Simulation summary

r2SCAN run on amorphous In-Ga-O with In:Ga = 1:5, Ga atom (bonded to 5 O; 3.82 Å from the defect) at interstitial H (charge -1; as H on metal; nearest metals Ga at 1.5 Å, Ga at 2.3 Å, Ga at 2.9 Å, Ga at 3.3 Å and In at 3.4 Å) (remark: not checked against measurements; a learned potential made the glass; usually not the lowest form at this charge; without the cell's charged background, about 0.2 eV higher per unit of positive charge; with the core hole its sign may differ) finished: initial-state contribution to the Ga 1s binding energy shift from the average over Ga atoms in the defect-free film = -0.20 eV, initial-state chemical shift of the Ga 1s XPS binding energy from the same atom's defect-free value = 0.04 eV